crystal	symmetry	method	remark	magnetization M [Bohr magnetons per atom]
Heusler YPd₂In	-	r2SCAN	-	0.00
ordered ZrSe₁.₅S₀.₅	P-3m1	r2SCAN+rVV10	-	0.00
Li₂Mn₃S₄	I-42m	r2SCAN	the magnetic order is undecided	0.00
AlOF	Pmn2₁	PBE	-	0.00
NdScSi	I4/mmm	PBE	4f moments left out	0.25
KCeHg4	F-43m	PBE	-	0.00
NaAlI₂Cl₂	P3₁21	PBE	-	0.00
CsAg3Se2	C2/m	r2SCAN+rVV10	-	0.00
SrCaMn₂O₆	P312	r2SCAN+U	-	0.00
TlBiO₂	P4/nmm	r2SCAN+rVV10	-	0.00
TiCd	P4/mmm	r2SCAN	-	0.61
Ti₃Co₅Ga₂Al	P3m1	PBE	-	0.00
Be₂P₂O₇	C2	r2SCAN+rVV10	-	0.00
Mn₃TiO₆	R3	PBE	-	0.00
Zr₂N	P2/m	r2SCAN	-	0.00
Rb₂GaTa₃O₁₀	Cm	r2SCAN	-	0.00